compound; system; functional; remark; energy of the transition state less that on the clean surface, both relative to the gas [eV]
conversion of adsorbed N2O to adsorbed NO plus adsorbed nitrogen on Rh(111) covered beforehand by 1.3 hfac per nm²; 1.57 nm² cell, hfac: hexafluoroacetylacetonate; rev-vdW-DF2; "this method missed its lab check on clean surfaces' barriers; the clean surface's cell may differ in width"; 0.10
SiH3Cl* → SiH3* + Cl* on Si-terminated C54-TiSi2(111) with 15.4 F/nm² preadsorbed; surface cell area 1.36 nm²; optB88-vdW//rev-vdW-DF2; "the same calculation in rev-vdW-DF2 missed its lab check on clean surfaces' barriers; the layer has a lower arrangement that the search missed; the barrier may be too high, as the path starts above the reactants' lowest state; the surface itself rearranges; counts from the reactant's rearranged layer; the top may be too high, as its layer is in a higher form than the reactant's; may include a further rebuilding of the surface; it binds differently on the clean surface"; 1.50
reaction HCl* → Cl* + H* on Si-terminated Mo3Si(110) precovered with 11.8 O per nm²; surface cell area 1.35 nm²; r2SCAN+rVV10//rev-vdW-DF2; "the same calculation in rev-vdW-DF2 missed its lab check on clean surfaces' barriers; the layer has a lower arrangement that the search missed; the surface itself rearranges; the clean surface's value is doubtful"; 0.47
reaction Ru(C6H6)(chd)* + O* → Ru(cyclo[CH2CHCHCHCHCH])(C6H6)* + OH* on Ru(10-15) precovered with 5.9 O per nm²; 1.69 nm² cell, chd: 1,3-cyclohexadiene; optB88-vdW//rev-vdW-DF2; "the same calculation in rev-vdW-DF2 missed its lab check on clean surfaces' barriers; the barrier may be far too high, as the path may not begin at the reactant's lowest pose; the layer rearranges into a higher form than its reference, and a lower one may exist; the search may have missed a lower arrangement of the layer; the clean surface's cell may differ in width; it binds differently on the clean surface"; 1.25
Co(CH2CHCH2)(CO)3* → Co(CO)3* + CH2CHCH2* on Si-terminated CoSi2(111) with 16.1 preadsorbed Si atoms/nm²; surface cell area 1.49 nm²; rev-vdW-DF2; "this method missed its lab check on clean surfaces' barriers; it binds differently on the clean surface; the clean surface's value is doubtful"; -0.07
the reaction H2O2* → OOH* + H* on Ir(111) precovered with 7.8 CO per nm²; 1.03 nm² cell; RPBE//rev-vdW-DF2; "the layer rearranges into a higher form than its reference, and a lower one may exist; it binds differently on the clean surface"; 0.66
the reaction H2* → 2 H* on Al/Sc-terminated Al3Sc(111) precovered with 6.0 I per nm²; 1.16 nm² cell; r2SCAN+rVV10//rev-vdW-DF2; "the same calculation in rev-vdW-DF2 missed its lab check on clean surfaces' barriers; it binds differently on the clean surface"; 0.16
reaction Ti(CH3)Cl3* → Ti(CH2)Cl3* + H* on Al-terminated γ-TiAl(110) precovered with 6.6 C2H5 per nm²; surface cell area 1.37 nm²; optB88-vdW//rev-vdW-DF2; "the same calculation in rev-vdW-DF2 missed its lab check on clean surfaces' barriers; the surface itself rearranges; the layer rearranges into a higher form than its reference, and a lower one may exist; may include a further rebuilding of the surface; it binds differently on the clean surface"; 3.19
reaction Co(CO)4* → Co(CO)3* + CO* on the Co/Si termination of CoSi(100) precovered by H at 12.8 per nm²; surface cell area 1.17 nm²; optB88-vdW//rev-vdW-DF2; "the same calculation in rev-vdW-DF2 missed its lab check on clean surfaces' barriers; the clean surface's value is doubtful; further bonds break past the saddle"; 1.73
the reaction Pt(CH3)3(Cp)* → Pt(CH2)(CH3)2(Cp)* + H* on Si-terminated PtSi(011) (axes b < a < c) precovered with 3.8 CH3 per nm²; 1.58 nm² cell; optB88-vdW//rev-vdW-DF2; "the same calculation in rev-vdW-DF2 missed its lab check on clean surfaces' barriers; it binds differently on the clean surface"; 0.18
reaction CH3CH(CH3)OH* → CH3CH(CH3)O* + H* on Mo(110) with 1.1 toluene per nm² preadsorbed; surface cell area 1.75 nm²; r2SCAN+rVV10//rev-vdW-DF2; "the same calculation in rev-vdW-DF2 missed its lab check on clean surfaces' barriers; the clean surface's cell may differ in width"; 0.10
reaction SiCl* → Cl* + Si* on Si-terminated NbSi2(10-12) precovered with 3.9 N per nm²; surface cell area 1.53 nm²; rev-vdW-DF2; "this method missed its lab check on clean surfaces' barriers; the layer has a lower arrangement that the search missed; the surface itself rearranges; the search may have missed a lower arrangement of the layer"; -0.05
reaction Si2Cl6* → 2 SiCl3* on Ni/Si-terminated NiSi(111) precovered with 1.9 acac per nm²; 1.54 nm² cell, acac: acetylacetonate; optB88-vdW//rev-vdW-DF2; "the same calculation in rev-vdW-DF2 missed its lab check on clean surfaces' barriers; DFT didn't follow the whole path; the clean surface's cell may differ in width; the clean surface's value is doubtful; further bonds break past the saddle; it binds differently on the clean surface"; 0.19
formation of Al(CH3)2* and Cl* from Al(CH3)2Cl* on the Al/Ir-terminated IrAl(110) slab with Al preadsorbed at an areal density of 3.9 nm⁻²; surface cell area 1.02 nm²; r2SCAN+rVV10//rev-vdW-DF2; "the same calculation in rev-vdW-DF2 missed its lab check on clean surfaces' barriers; the clean surface's value is doubtful"; 0.14
reaction Ru(Me-amd)2(CO)2* → Ru(CH3NC(CH3)NCH2)(Me-amd)(CO)2* + H* on Al-terminated RuAl(100) precovered with 1.9 Me-amd per nm²; 1.61 nm² cell, Me-amd: N,N'-dimethylacetamidinate; optB88-vdW//rev-vdW-DF2; "the same calculation in rev-vdW-DF2 missed its lab check on clean surfaces' barriers; it binds differently on the clean surface"; -0.21
the reaction Ni(CH2CHCH2)(Cp)* → Ni(Cp)* + CH2CHCH2* on Al/Ni-terminated NiAl(110) precovered with 10.7 H per nm²; 0.94 nm² cell; RPBE//rev-vdW-DF2; "DFT didn't follow the whole path; the clean surface's value is doubtful"; -0.72